Computed values

| Compound | Symmetry | Case | Method | Remark | Result |
|---|---|---|---|---|---|
| Mg-Rh compound Mg$_{5}$Rh$_{2}$ | #194 | (0001)-oriented surface | GGA-PBEsol | - | specific surface energy 0.96 J/m2 |
| strontium iron tungsten oxide Sr$_{3}$FeWO$_{7}$ | #107 | - | r²SCAN+U | - | E$_{form}$ -2.69 eV atom⁻¹ |
| tetragonal silver indium sulfide | - | (312)-oriented surface | r²SCAN+rVV10 | - | specific surface energy 0.67 J/m2 |
| SrY$_{2}$Si$_{3}$O$_{10}$ | #2 | - | r²SCAN | - | E$_{form}$ -3.44 eV atom⁻¹ |
| C3O6N8 | P21212 | - | HSE06, on the structure from r²SCAN+rVV10 | - | optical dielectric constant ε$_{∞}$ calculated with HSE06 2.66 |
| SrFeTeO$_{6}$ | #5 | - | r²SCAN | - | net magnetization 0.00 μB per atom |
| Gd3CuO6 | P-1 | (012) surface | r²SCAN | - | specific surface energy 1.19 J/m2 |
| Ba2CuGe2O7 | P-421m | - | r²SCAN+U | - | crystal density 5.03 g/cm³; signed distance to the hull of all other phases (positive above) 19 meV/atom |
| PtAlO4 | I41md | (100) surface | r²SCAN | - | specific surface energy 1.38 J/m2 |
| MgZnO2 | Pna21 | wavelength: 193 | HSE | - | HSE06 refractive index at 193 nm 1.86; Δn at 193 nm (HSE06 bands) 0.022 |
| Y-Sn compound YSn$_{2}$ | #65 | - | r²SCAN, for the best-conducting or the mean polarisation | above a zero of ε1 at 1.13 eV that is too damped to count | first plasmon energy E$_{p}$ (best-conducting or mean polarisation) 13.83 eV |
| μ-Ta$_{6}$Fe$_{7}$ | - | - | r²SCAN+rVV10 | - | energy width of the hyperbolic regime 0.00 eV; chroma √(a*² + b*²) 4; CIELAB lightness 83; a* (redness/greenness) -2; CIELAB b* 3; lowest principal plasma energy 1.38 eV |